DFT (r2SCAN) run on K2BeSnTe4 (I-42m) finished: net magnetization = 0.0 μB per atom
hybrid DFT (HSE06) run on Ba6ZrS8 (Fm-3m) finished: net magnetization = 0.0 μB per atom
DFT (r2SCAN) run on ThSc4 (Cmmm) finished: net magnetization = 0.0 μB per atom
hybrid DFT (HSE06) run on ordered MgSe0.2S0.8 (I4/mmm) finished: net magnetization = 0.0 μB per atom
DFT (r2SCAN) run on FeCoAl (P3m1) finished: net magnetization = 1.1 μB per atom
DFT (r2SCAN) run on Mn2SiO4 (R-3) finished: net magnetization = 0.0 μB per atom
vdW-DF3-opt2 run on Sc4NCl5 (C2/m) finished: net magnetization = 0.0 μB per atom
HSE06+D3 run on Sn2Se3 (Pnma) finished: net magnetization = 0.0 μB per atom
r2SCAN+rVV10 run on Mg4MnTe5 (I-4) finished: net magnetization = 0.0 μB per atom
r2SCAN+rVV10 run on HfPdCuIn (F-43m) finished: net magnetization = 0.0 μB per atom
DFT (r2SCAN) run on HoRu2SiC (Cmcm) (remark: 4f moments left out) finished: net magnetization = 0.0 μB per atom
r2SCAN+rVV10 run on La3SiN (Pnma) finished: net magnetization = 0.0 μB per atom
r2SCAN+rVV10 run on Ca2In2S5 (P-3m1) finished: net magnetization = 0.0 μB per atom
DFT (r2SCAN) run on Mn3Sn (Fm-3m) finished: net magnetization = 0.8 μB per atom
r2SCAN+rVV10 run on Zr2PdSb3 (P-4m2) finished: net magnetization = 0.0 μB per atom
r2SCAN+rVV10 run on ordered Mg0.2Cd0.8S (I-4) finished: net magnetization = 0.0 μB per atom